DFT results

Within SevenNet-0+D3(BJ) (machine-learned potential), TaWReS6 (Cm) (remark: without LO-TO splitting) is found to have a highest Γ-point phonon frequency of 416 1/cm.

PbCdOCl2 (P21/c) was studied in GGA-PBEsol (remark: without LO-TO splitting), where its highest Γ-point phonon frequency equals 496 1/cm.

Cs2K2CdP2 (R-3m) was studied in SevenNet-0 (machine-learned potential) (remark: without LO-TO splitting), where its highest Γ-point phonon frequency equals 325 1/cm.

LaRuSbO6 (P312) was studied in GGA-PBEsol (remark: without LO-TO splitting), where its highest Γ-point phonon frequency equals 664 1/cm.

CdHg2S3 (Imm2) was studied in MACE-MPA-0 (machine-learned potential) (remark: without LO-TO splitting), where its highest Γ-point phonon frequency equals 254 1/cm.

TaAu5 (P-62m) was studied in EAM (force field) (remark: without LO-TO splitting), where its highest Γ-point phonon frequency equals 117 1/cm.

Al5P3As2 (C2) was studied in GGA-PBEsol (remark: without LO-TO splitting), where its highest Γ-point phonon frequency equals 427 1/cm.

ScHf2Zn9 (C2/m) was studied in SevenNet-0 (machine-learned potential) (remark: without LO-TO splitting), where its highest Γ-point phonon frequency equals 273 1/cm.

Within PET-OMat-S (machine-learned potential), Ni8SnAs2 (P-1) (remark: without LO-TO splitting) is found to have a highest Γ-point phonon frequency of 310 1/cm.

Ti2Mn3Si (P63/mmc) was studied in PET-OMat-S (machine-learned potential) (remark: without LO-TO splitting), where its highest Γ-point phonon frequency equals 457 1/cm.

Within bond-order (force field), Cd5SeTe4 (Imm2) (remark: without LO-TO splitting) is found to have a highest Γ-point phonon frequency of 211 1/cm.

FePd3Au (C2/c) was studied in GGA-PBEsol (remark: without LO-TO splitting), where its highest Γ-point phonon frequency equals 223 1/cm.

Within MACE-MPA-0 (machine-learned potential), ZrCoSi (P21/m) (remark: without LO-TO splitting) is found to have a highest Γ-point phonon frequency of 408 1/cm.

PbSbO2I (P21/m) was studied in MACE-MPA-0 (machine-learned potential) (remark: without LO-TO splitting), where its highest Γ-point phonon frequency equals 538 1/cm.

Within GGA-PBEsol, HfZr2CN2 (I4/mmm) (remark: without LO-TO splitting) is found to have a highest Γ-point phonon frequency of 566 1/cm.

Rb4SSe (P4/mmm) was studied in PET-OMat-S+D3(BJ) (machine-learned potential) (remark: without LO-TO splitting), where its highest Γ-point phonon frequency equals 158 1/cm.

Within EAM (force field), Fe5Co3PtNi (P4mm) (remark: doubtful: it relaxed to a cell whose proportions differ from the given one's by over 8%; without LO-TO splitting) is found to have a highest Γ-point phonon frequency of 287 1/cm.

Ta2WGe6 (C222) was studied in MACE-MPA-0 (machine-learned potential) (remark: without LO-TO splitting), where its highest Γ-point phonon frequency equals 233 1/cm.

Ti3Fe2Pd (P4/mmm) was studied in MACE-MPA-0 (machine-learned potential) (remark: without LO-TO splitting), where its highest Γ-point phonon frequency equals 299 1/cm.

Within GGA-PBEsol, CuAlSeTe (Cc) (remark: without LO-TO splitting) is found to have a highest Γ-point phonon frequency of 347 1/cm.

Within PET-OMat-S (machine-learned potential), Mg2HgZn2Se5 (R3m) (remark: without LO-TO splitting) is found to have a highest Γ-point phonon frequency of 312 1/cm.

Co2NiAl3 (P3m1) was studied in GGA-PBEsol (remark: without LO-TO splitting), where its highest Γ-point phonon frequency equals 362 1/cm.

Within GGA-PBEsol, CoPS (P21/c) (remark: without LO-TO splitting) is found to have a highest Γ-point phonon frequency of 465 1/cm.

AuCuSn2 (R-3) was studied in GGA-PBEsol (remark: without LO-TO splitting), where its highest Γ-point phonon frequency equals 207 1/cm.

AgBGeO4 (I-4) was studied in MACE-MPA-0+D3(BJ) (machine-learned potential) (remark: without LO-TO splitting), where its highest Γ-point phonon frequency equals 912 1/cm.

Within SevenNet-0 (machine-learned potential), Ta4Al2CN (P-3m1) (remark: without LO-TO splitting) is found to have a highest Γ-point phonon frequency of 592 1/cm.

Within MACE-MPA-0 (machine-learned potential), LaCuIn (P-62m) (remark: without LO-TO splitting) is found to have a highest Γ-point phonon frequency of 137 1/cm.

SrRuNiSi2 (I-4m2) was studied in MACE-MPA-0 (machine-learned potential) (remark: without LO-TO splitting), where its highest Γ-point phonon frequency equals 343 1/cm.

Within GGA-PBEsol, Pb2CdSe3 (P-3m1) (remark: without LO-TO splitting) is found to have a highest Γ-point phonon frequency of 152 1/cm.

Within PET-OMat-S (machine-learned potential), Zr3PdZn2 (P4/mmm) (remark: without LO-TO splitting) is found to have a highest Γ-point phonon frequency of 184 1/cm.

CdHg2ZnS4 (P3m1) was studied in GGA-PBEsol (remark: without LO-TO splitting), where its highest Γ-point phonon frequency equals 317 1/cm.

Within GGA-PBEsol, IrIn2 (Fm-3m) (remark: without LO-TO splitting) is found to have a highest Γ-point phonon frequency of 150 1/cm.